Simulation summary

Compound & Symmetry & Case & Theory & Remark & log10 of the vacancy-to-host-atom ratio at which half of the helium is trapped at 100 °C & log10 of the vacancy-to-host-atom ratio at which half of the helium is trapped at 400 °C & log10 of the vacancy-to-host-atom ratio at which half of the helium is trapped at 800 °C \\
\hline
WSi$_2$ & I4/mmm, tetragonal & V_W–He complex & r²SCAN+rVV10 on rescaled r²SCAN geometries & not checked against measurements & -61.8 & -34.4 & -21.8 \\
ZrN & Fm$\bar{3}$m, cubic & V_Zr–He complex & RPBE on rescaled r²SCAN geometries & not checked against measurements & -45.6 & -25.5 & -16.2 \\
OsAl & Pm$\bar{3}$m, cubic & V_Al–He complex & RPBE on rescaled r²SCAN geometries & not checked against measurements; the lone vacancy reconstructs, with one Os atom moved from its own site to a site of Al & -43.2 & -23.9 & -15.0 \\
HfN & Fm-3m & He trapped at a vacancy of Hf & PBEsol on rescaled r²SCAN geometries & not checked against measurements & -49.4 & -27.6 & -17.5 \\